At the DFT (PBEsol) level, MgSn3N4 [Pm-3m] shows a calculated bandgap energy of 0.00 eV.

According to OFR2, VRuPdSi3 [Pmm2] (cell parameters taken from VRuCoSi3) has a calculated bandgap energy of 0.00 eV.